DFT results

Crystal	System	Method	Result
gaseous Sn(iPr)(NMe2)2	name: bis(dimethylamido)(isopropyl)tin	ωB97X-D3(BJ)	distance from the tin centre to a ligand carbon atom 2.187 Å; distance from the tin centre to a ligand nitrogen atom 2.037 Å; C-Sn-N bond angle (min.) 103 degrees; maximum C–Sn–N valence angle 105 degrees; nitrogen–tin–nitrogen angle 102 degrees
gaseous SnMe(NH2)3⁺	doublet, cation of: triamido(methyl)tin	ωB97X-D3(BJ)	Sn–C distance 2.087 Å; distance from the Sn centre to the nearest ligand N atom 1.956 Å; maximum centre-to-ligand Sn–N distance 2.082 Å; C-Sn-N bond angle (min.) 113 degrees; maximum C–Sn–N valence angle 124 degrees; smallest N–Sn–N bond angle 77 degrees
gaseous Sn(CH2SiMe3)Cl3	-	PBE0-D3(BJ)	Sn-C bond length (central atom to ligand) 2.111 Å; Sn-Cl bond length (central atom to ligand) 2.316 Å; q(Sn) of the central atom, IAO 1.27 e; atoms-in-molecules (AIM) charge of the central Sn atom 1.92 e
gaseous SnMe2⁺	doublet, cation of: dimethyltin	ωB97X-D3(BJ)	distance from the tin centre to a ligand carbon atom 2.133 Å; carbon–tin–carbon angle 118 degrees
gaseous SnMe(OH)3⁻	doublet, anion of: trihydroxo(methyl)tin	ωB97X-D3(BJ)	Sn–C distance 2.170 Å; distance from the Sn centre to the nearest ligand O atom 2.029 Å; maximum centre-to-ligand Sn–O distance 2.127 Å; C-Sn-O bond angle (min.) 100 degrees; maximum C–Sn–O valence angle 103 degrees; smallest O–Sn–O bond angle 86 degrees
gaseous Sn(CH2tBu)Cl3	-	PBE0-D3(BJ)	Sn-C bond length (central atom to ligand) 2.138 Å; Sn-Cl bond length (central atom to ligand) 2.319 Å; q(Sn) of the central atom, IAO 1.24 e; atoms-in-molecules (AIM) charge of the central Sn atom 1.89 e
gaseous SnMe3(OSiMe3)	name: trimethyl(trimethylsiloxo)tin	ωB97X-D3(BJ)	distance from the tin centre to a ligand carbon atom 2.121 Å; Sn–O distance 1.969 Å; carbon–tin–carbon angle 113 degrees; C-Sn-O bond angle (min.) 104 degrees; maximum C–Sn–O valence angle 107 degrees
gaseous SnMe2(OMe)2	name: dimethoxodimethyltin	ωB97X-D3(BJ)	distance from the tin centre to a ligand carbon atom 2.112 Å; distance from the tin centre to a ligand oxygen atom 1.967 Å; carbon–tin–carbon angle 122 degrees; C-Sn-O bond angle (min.) 104 degrees; maximum C–Sn–O valence angle 111 degrees; oxygen–tin–oxygen angle 105 degrees